First-principles data

Crystal; Symmetry; System; Theory; Remark; Result
Al4Ir6TaV; I4/mmm; +2.4% uniaxial strain parallel to [001]; DFT-PBEsol; -; volume 14 Å³ per atom
Ga2InZn; P4/mmm; -; DFT-r2SCAN; -; calculated band gap 0.0 eV
GaTa; Cmcm; -; DFT (LDA); -; "density of states within about 0.2 eV of the Fermi level 0.223 states/eV per atom; mean Fermi velocity 5.336 10⁵ m/s"
Ag2Al2La; I4/mmm; -; DFT-PBEsol; without LO-TO splitting; highest zone-center phonon frequency 344 cm⁻¹
gamma-CuTi; P4/nmm; +1.5% shear, axes [100] and [001]; TM; -; "density of states within about 0.2 eV of the Fermi level 0.615 states/eV per atom; mean Fermi velocity 3.773 10⁵ m/s; energy relative to the unstrained cell 1.189 meV/atom; shear stress 1.544 GPa"
Cl4Fr2Ge; I4/mmm; -; HISS; -; calculated band gap 2.6 eV
BaMg2N2; P-3m1; at 6 GPa; DFT-PBEsol; -; "lowest optical phonon at the zone centre (negative if imaginary) 85.25 cm⁻¹; mean lattice thermal conductivity at 300 K 7.932 W/(m K); lattice thermal conductivity across the c axis at 300 K 9.449 W/(m K); lattice thermal conductivity along the c axis at 300 K 4.899 W/(m K); mean lattice thermal conductivity at 300 K with a single isotope of each element 8.070 W/(m K)"
B2BaMgO5; C2; -; r2SCAN+D3(BJ); -; volume 13 Å³ per atom
CGe3Si6; Cm; -; DFT-HSE06; -; formation energy 0.2 eV per atom
Hf2S2Se4Sn; P3m1; -; r2SCAN+D3(BJ); -; calculated smallest direct gap 1.668 eV
CdSn4SeTe4; I4mm; -; DFT-r2SCAN; -; volume 31 Å³ per atom
Sn4SSe2Te; C2/m; -; DFT-PBEsol; -; formation energy -0.4 eV per atom
AgCu; P-3m1; -; DFT-HSE06; doubtful: it includes the strain energy of another functional's geometry; formation energy 0.1 eV per atom
BeCd3S2Se2; R3m; -; DFT-HSE06; -; calculated smallest direct gap 1.864 eV
Ge4SiSn; Imm2; at 3 GPa; QSGW; -; calculated smallest direct gap 0.868 eV
CuGaNi2; I4/mmm; -; DFT-HSE06; -; lowest optical phonon at the zone centre (negative if imaginary) 186.3 cm⁻¹
CNbSiTi; P-3m1; -; DFT-PBEsol; -; "elastic constant C33 333.1 GPa; elastic constant C44 167.9 GPa; Poisson's ratio (Hill average) 0.254; longitudinal speed of sound in a polycrystal 7.781 km/s; transverse speed of sound in a polycrystal 4.470 km/s; elastic Debye temperature 626.5 K"
Au2Ni3Y; P6/mmm; -; r2SCAN+rVV10; -; density of states within about 0.2 eV of the Fermi level 0.867 states/eV per atom
Hg4S4TeZn; Imm2; -; r2SCANh; -; calculated band gap 0.2 eV
Al2N4SnZn; I-4; -; DFT-r2SCAN; -; formation energy -0.8 eV per atom
KScIn2Br6; R3; -; PET-OMat-S (machine-learned potential); -; lowest optical phonon at the zone centre (negative if imaginary) 34.47 cm⁻¹
orthorhombic Ag3Sn; -; -0.75% uniaxial strain parallel to [010]; PET-MAD-S 1.6 (machine-learned potential); without LO-TO splitting; highest zone-center phonon frequency 150 cm⁻¹
Ag2MgS4Ti; I-42m; -; SevenNet-l3i5 (machine-learned potential); -; volume 23 Å³ per atom
CuAgCoBr4; I-4; +3% uniaxial strain along [110], other dimensions held; PBEsol+DMFT; -; "largest lasting moment of a d shell in the paramagnet 2.902 μB; largest instantaneous moment of a d shell 2.922 μB"